When BiTaS2 (P63/mmc) is calculated with r²SCAN, the energy of formation is -0.90 eV/atom.